Relaxed structures from a DFT study of Be on Ga's site next to Sn on Ga's site in Ga2O3 (C2/m); at a 4-fold site of Ga and a 6-fold site of Ga

They can include metastable forms, forms that only their symmetry keeps from distorting, and reference structures, such as a clean host or a free molecule. Many lattices were held, and may come from another functional. Learned potentials proposed many of the starting structures, and made any amorphous part.

A supercell with the defect (1 Be, 30 Ga, 48 O and 1 Sn atoms, charge +1, net moment 1 μB), relaxed in r2SCAN:
80
Lattice="-7.5171 -1.5199 5.6388 -6.1283 7.5996 -0.0022 -4.7395 -7.5996 -5.6432" pbc="T T T"
O -8.842 -3.037 -5.305
Ga -6.956 -6.079 -4.601
Ga -6.957 -3.037 -4.613
O -11.179 -1.544 -4.273
O -5.049 -6.076 -4.233
Ga -10.147 -3.039 -3.977
Ga -10.207 -0.021 -4.042
O -7.324 -7.604 -3.432
O -7.319 -4.546 -3.449
O -7.305 -1.51 -3.443
O -9.672 -0.068 -2.271
O -9.685 3.124 -2.275
O -9.674 -6.102 -2.192
O -9.674 -3.065 -2.207
O -3.58 -1.465 -2.211
Ga -6.86 -4.486 -1.681
Ga -12.951 -3.055 -1.675
Ga -6.813 -1.403 -1.67
Ga -12.998 -0.013 -1.66
Ga -6.809 4.458 -1.656
Be -6.73 1.527 -1.474
O -11.961 -4.587 -1.389
O -5.84 -2.976 -1.392
O -11.958 -1.518 -1.38
O -5.884 0.165 -1.394
O -12.012 1.544 -1.405
O -5.88 2.887 -1.395
Ga -10.052 -4.581 -1.055
Ga -3.93 -2.959 -1.055
Sn -9.995 1.527 -1.069
Ga -10.069 -7.614 -1.043
Ga -10.046 -1.582 -1.045
Ga -3.967 0.044 -1.046
O -8.165 -4.554 -0.35
O -14.295 -3.039 -0.369
O -8.159 -1.505 -0.361
O -8.04 1.525 -0.408
O -8.173 4.546 -0.367
O -14.29 -0.002 -0.301
O -2.041 -0.009 -0.34
O -4.104 -1.507 0.344
O -10.2 -6.112 0.375
O -10.219 -3.051 0.351
O -16.335 -1.493 0.371
O -10.211 -0.018 0.353
O -4.087 1.523 0.359
O -10.219 3.06 0.351
Ga -14.447 -1.549 1.033
Ga -8.271 -0.016 1.041
Ga -14.439 1.543 1.042
Ga -8.274 3.05 1.037
Ga -8.344 6.082 1.036
Ga -8.323 -3.043 1.055
O -12.566 -4.527 1.347
O -6.412 -3.045 1.369
O -12.552 -1.499 1.368
O -6.389 -0.013 1.382
O -12.535 1.507 1.352
O -6.39 3.039 1.377
Ga -11.598 -6.049 1.592
Ga -11.556 -3.022 1.656
Ga -5.408 -1.536 1.68
Ga -11.542 -0.002 1.696
Ga -5.409 1.513 1.674
Ga -11.561 3.038 1.675
O -8.676 -4.571 2.207
O -8.684 -1.525 2.196
O -8.672 1.516 2.165
O -8.7 4.552 2.195
O -14.719 0.001 2.386
O -11.008 0.009 3.437
O -11.088 3.012 3.437
O -11.067 6.067 3.452
Ga -8.235 -1.563 3.979
Ga -8.245 1.495 3.958
O -7.239 -0.026 4.273
O -13.358 4.509 4.262
Ga -11.482 1.498 4.594
Ga -11.446 4.537 4.58
O -9.558 1.52 5.287

A supercell with the defect (1 Be, 30 Ga, 48 O and 1 Sn atoms, charge +1, net moment 1 μB), relaxed in HSE06:
80
Lattice="-7.5171 -1.5199 5.6388 -6.1283 7.5996 -0.0022 -4.7395 -7.5996 -5.6432" pbc="T T T"
O -8.837 -3.034 -5.295
Ga -6.951 -6.08 -4.602
Ga -6.953 -3.043 -4.61
O -11.169 -1.538 -4.28
O -5.04 -6.074 -4.24
Ga -10.154 -3.037 -3.984
Ga -10.207 -0.017 -4.042
O -7.295 -7.603 -3.431
O -7.295 -4.547 -3.447
O -7.276 -1.507 -3.448
O -9.694 -0.055 -2.266
O -9.708 3.117 -2.269
O -9.698 -6.102 -2.192
O -9.699 -3.06 -2.211
O -3.603 -1.465 -2.214
Ga -6.847 -4.482 -1.683
Ga -12.94 -3.052 -1.678
Ga -6.807 -1.392 -1.671
Ga -12.984 -0.01 -1.664
Ga -6.808 4.445 -1.659
O -11.969 -4.586 -1.382
O -5.844 -2.97 -1.388
O -11.961 -1.517 -1.373
O -5.882 0.162 -1.376
O -12.012 1.548 -1.396
Be -6.702 1.527 -1.397
O -5.879 2.89 -1.377
Ga -10.076 -7.618 -1.051
Ga -10.062 -4.577 -1.066
Ga -3.933 -2.954 -1.056
Sn -9.997 1.529 -1.056
Ga -10.044 -1.58 -1.048
Ga -3.974 0.046 -1.049
O -8.168 -4.548 -0.37
O -14.296 -3.043 -0.388
O -8.162 -1.498 -0.369
O -8.041 1.526 -0.404
O -8.176 4.54 -0.377
O -14.289 -0.004 -0.321
O -2.043 -0.012 -0.349
O -10.199 -6.11 0.38
O -10.219 -3.047 0.359
O -16.333 -1.493 0.376
O -4.098 -1.513 0.355
O -10.21 -0.009 0.363
O -4.082 1.521 0.372
O -10.22 3.049 0.364
Ga -14.44 -1.575 0.991
Ga -14.435 1.566 0.999
Ga -8.269 3.052 1.047
Ga -8.338 6.084 1.033
Ga -8.324 -3.038 1.059
Ga -8.265 -0.018 1.053
O -12.558 -4.529 1.344
O -6.409 -3.047 1.363
O -12.555 -1.495 1.371
O -6.385 -0.014 1.394
O -12.542 1.5 1.355
O -6.387 3.039 1.39
Ga -11.597 -6.049 1.594
Ga -11.564 -3.021 1.653
Ga -5.414 -1.538 1.674
Ga -11.547 -0.002 1.697
Ga -5.412 1.512 1.673
Ga -11.574 3.033 1.673
O -8.652 -4.576 2.2
O -8.665 -1.527 2.2
O -8.652 1.515 2.172
O -8.673 4.556 2.195
O -14.71 0.003 2.357
O -11.026 0.009 3.435
O -11.115 3.008 3.432
O -11.097 6.06 3.448
Ga -8.232 -1.568 3.983
Ga -8.241 1.494 3.964
O -7.248 -0.029 4.278
O -13.37 4.501 4.262
Ga -11.49 1.495 4.592
Ga -11.46 4.529 4.571
O -9.56 1.521 5.279

A supercell with the defect (1 Be, 30 Ga, 48 O and 1 Sn atoms, charge +1, net moment 1 μB), relaxed in PBEsol:
80
Lattice="-7.5171 -1.5199 5.6388 -6.1283 7.5996 -0.0022 -4.7395 -7.5996 -5.6432" pbc="T T T"
O -8.84 -3.04 -5.298
Ga -6.948 -6.074 -4.597
Ga -6.949 -3.021 -4.61
O -11.174 -1.542 -4.28
O -5.042 -6.076 -4.237
Ga -10.146 -3.034 -3.97
Ga -10.2 -0.019 -4.043
O -7.324 -7.602 -3.432
O -7.317 -4.541 -3.448
O -7.316 -1.509 -3.428
O -9.679 -0.089 -2.271
O -9.691 3.139 -2.274
O -9.671 -6.1 -2.207
O -9.669 -3.072 -2.204
O -3.578 -1.466 -2.209
Ga -6.869 -4.494 -1.67
Ga -12.961 -3.057 -1.662
Ga -6.818 -1.414 -1.66
Ga -13.001 -0.016 -1.653
Be -6.753 1.525 -1.629
Ga -6.805 4.472 -1.646
O -11.957 -4.584 -1.396
O -5.847 -2.982 -1.381
O -11.965 -1.523 -1.387
O -5.885 0.153 -1.38
O -12.014 1.541 -1.412
O -5.879 2.897 -1.383
Ga -3.937 -2.961 -1.055
Sn -9.99 1.524 -1.081
Ga -10.053 -7.611 -1.041
Ga -10.045 -4.589 -1.043
Ga -10.058 -1.588 -1.043
Ga -3.965 0.041 -1.044
O -14.296 -3.04 -0.354
O -8.165 -1.509 -0.357
O -8.037 1.524 -0.421
O -8.172 4.552 -0.364
O -8.167 -4.557 -0.338
O -14.296 0 -0.306
O -2.038 -0.006 -0.344
O -4.101 -1.506 0.347
O -10.206 -6.101 0.364
O -10.219 -3.052 0.355
O -16.339 -1.504 0.361
O -10.217 -0.022 0.356
O -4.084 1.524 0.356
O -10.217 3.066 0.352
Ga -8.278 -0.015 1.028
Ga -8.279 3.045 1.024
Ga -8.34 6.081 1.043
Ga -8.322 -3.056 1.054
Ga -14.466 -1.487 1.12
Ga -14.458 1.489 1.125
O -12.562 -4.53 1.347
O -12.529 1.521 1.343
O -6.384 3.043 1.345
O -6.41 -3.041 1.372
O -12.545 -1.508 1.357
O -6.385 -0.014 1.355
Ga -11.591 -6.051 1.593
Ga -11.56 -3.023 1.655
Ga -5.408 -1.536 1.681
Ga -11.567 0.001 1.687
Ga -5.411 1.514 1.663
Ga -11.561 3.041 1.676
O -8.687 -4.567 2.223
O -8.683 -1.525 2.197
O -8.666 1.513 2.165
O -8.696 4.546 2.197
O -14.736 0.004 2.378
O -11.026 0.012 3.434
O -11.082 3.019 3.44
O -11.052 6.071 3.445
Ga -8.226 -1.56 3.979
Ga -8.231 1.497 3.961
O -7.229 -0.026 4.266
O -13.349 4.515 4.267
Ga -11.477 1.509 4.598
Ga -11.432 4.551 4.594
O -9.554 1.516 5.282

A supercell with the defect (1 Be, 30 Ga, 48 O and 1 Sn atoms, charge +1, net moment 1 μB), relaxed in RPBE:
80
Lattice="-7.5171 -1.5199 5.6388 -6.1283 7.5996 -0.0022 -4.7395 -7.5996 -5.6432" pbc="T T T"
O -8.853 -3.042 -5.313
Ga -6.96 -6.076 -4.589
Ga -6.96 -3.024 -4.603
O -11.186 -1.547 -4.265
O -5.054 -6.077 -4.218
Ga -10.139 -3.036 -3.965
Ga -10.203 -0.023 -4.045
O -7.372 -7.602 -3.422
O -7.365 -4.543 -3.441
O -7.363 -1.513 -3.422
O -9.631 -0.089 -2.283
O -9.641 3.139 -2.288
O -9.622 -6.101 -2.209
O -9.619 -3.073 -2.209
O -3.528 -1.464 -2.215
Ga -6.874 -4.493 -1.67
Ga -12.968 -3.057 -1.666
Ga -6.821 -1.41 -1.663
Ga -13.007 -0.014 -1.65
Be -6.761 1.525 -1.614
Ga -6.808 4.468 -1.647
O -11.95 -4.586 -1.413
O -5.837 -2.98 -1.398
O -11.957 -1.523 -1.402
O -5.882 0.163 -1.396
O -12.003 1.542 -1.422
O -5.877 2.887 -1.4
Ga -3.926 -2.962 -1.066
Ga -10.048 -1.588 -1.052
Ga -3.958 0.042 -1.053
Sn -9.976 1.523 -1.1
Ga -10.047 -7.611 -1.047
Ga -10.037 -4.59 -1.048
O -8.02 1.523 -0.425
O -8.163 4.554 -0.354
O -8.155 -4.563 -0.322
O -14.286 -3.034 -0.34
O -8.154 -1.513 -0.347
O -14.286 0.001 -0.286
O -2.029 -0.005 -0.33
O -10.229 -3.056 0.342
O -4.114 -1.502 0.333
O -10.224 -0.021 0.338
O -4.095 1.525 0.345
O -10.223 3.065 0.331
O -10.214 -6.106 0.357
O -16.348 -1.502 0.353
Ga -8.285 -0.014 1.032
Ga -8.287 3.046 1.029
Ga -8.329 -3.055 1.063
Ga -14.474 -1.491 1.127
Ga -14.466 1.493 1.135
Ga -8.354 6.08 1.053
O -12.571 -4.528 1.36
O -6.415 -3.042 1.384
O -12.551 -1.506 1.37
O -6.394 -0.012 1.373
O -12.534 1.522 1.358
O -6.393 3.042 1.361
Ga -11.593 -6.05 1.59
Ga -11.552 -3.022 1.658
Ga -5.402 -1.535 1.686
Ga -11.555 0.002 1.689
Ga -5.406 1.515 1.669
Ga -11.548 3.042 1.676
O -8.736 -4.563 2.232
O -8.732 -1.523 2.2
O -8.717 1.514 2.163
O -8.75 4.544 2.203
O -14.77 0.004 2.404
O -10.973 0.013 3.427
O -11.029 3.019 3.433
O -11.004 6.073 3.442
Ga -8.235 -1.563 3.975
Ga -8.243 1.496 3.953
O -7.224 -0.026 4.253
O -13.341 4.514 4.252
Ga -11.471 1.508 4.587
Ga -11.422 4.552 4.586
O -9.544 1.518 5.295
